We ran HSEsol on Ti9NbZn2 in P4/mmm, #123 and found that its DOS near E_F (about ±0.4 eV) is 0.863 states/eV per atom.

When the neutral carbon vacancy in Ti3TaC in C2/m, #12 (30-atom cell) is calculated with r2SCAN meta-GGA, the DOS near E_F (about ±0.4 eV) is 0.955 states/eV per atom.

When a neutral interstitial helium atom in YPdAs in P4/nmm, #129 (24-atom cell) is calculated with HSE06 hybrid DFT, the DOS near E_F (about ±0.4 eV) is 0.050 states/eV per atom.

When boron replacing carbon (next to 3 Hf and 3 W) in Hf2Nb2WC5 in R3m, #160 (1 in 20) is calculated with GGA-PBEsol, the DOS near E_F (about ±0.4 eV) is 0.295 states/eV per atom.

We ran GGA-PBEsol on a neutral interstitial nitrogen atom in CaLa2CSn in P4/mmm, #123 (30-atom cell) and found that its DOS near E_F (about ±0.4 eV) is 0.411 states/eV per atom.

When Sc3C2 in P-3m1, #164 is calculated with v2-sregTM, the DOS near E_F (about ±0.4 eV) is 0.419 states/eV per atom.

We ran HSE06 hybrid DFT on tantalum replacing zirconium (12-fold site) in Zr3TiRh4 in P4/mmm, #123 (1 in 12) and found that its DOS near E_F (about ±0.4 eV) is 0.628 states/eV per atom.

We ran HSE06 hybrid DFT on Heusler MnCo2Si in Fm-3m and found that its DOS near E_F (about ±0.4 eV) is 0.275 states/eV per atom, its degree of spin polarisation around E_F is 26.95 % and its largest atomic spin magnetic moment is 3.475 μ_B. Experiment gives MnCo2Si (Fm-3m) an ordered moment of 3.6 μB (L21, for Mn).